| Compound | System | Theory | Remark | Result |
|---|---|---|---|---|
| an adlayer of chd on Ru(10-11) | 1.59 nm² cell, chd: 1,3-cyclohexadiene | rev-vdW-DF2 | not checked against measurements; lies above a mixture of thinner and denser layers in rev-vdW-DF2 | average chemisorption or physisorption energy per adsorbate at 3.2 per nm², negative if bound -2.02 eV |
| CO/Rh(211) | slab cell with a surface area of 1.07 nm² | r2SCAN+rVV10//rev-vdW-DF2 | the slab's lower magnetic state isn't used | average chemisorption or physisorption energy per adsorbate at 0.9 per nm², negative if bound -2.37 eV; average chemisorption or physisorption energy per adsorbate at 5.6 per nm², negative if bound -2.33 eV; average chemisorption or physisorption energy per adsorbate at 7.5 per nm², negative if bound -2.27 eV; average chemisorption or physisorption energy per adsorbate at 9.4 per nm², negative if bound -2.21 eV; average chemisorption or physisorption energy per adsorbate at 11.2 per nm², negative if bound -2.13 eV; average chemisorption or physisorption energy per adsorbate at 13.1 per nm², negative if bound -1.96 eV |
| N(CH₃)₃/Mo(110) | slab cell with a surface area of 1.12 nm² | r2SCAN+rVV10//rev-vdW-DF2 | - | average chemisorption or physisorption energy per adsorbate at 0.9 per nm², negative if bound -1.34 eV; average chemisorption or physisorption energy per adsorbate at 1.8 per nm², negative if bound -1.24 eV; average chemisorption or physisorption energy per adsorbate at 2.7 per nm², negative if bound -1.10 eV; average chemisorption or physisorption energy per adsorbate at 3.6 per nm², negative if bound -0.91 eV |
| NH₃(ads) layer on MoSi₂(110) (tetragonal phase, Mo/Si-term.) | slab cell with a surface area of 1.25 nm² | optB88-vdW//rev-vdW-DF2 | not checked against measurements | average chemisorption or physisorption energy per adsorbate at 0.8 per nm², negative if bound -1.19 eV; average chemisorption or physisorption energy per adsorbate at 3.2 per nm², negative if bound -1.04 eV |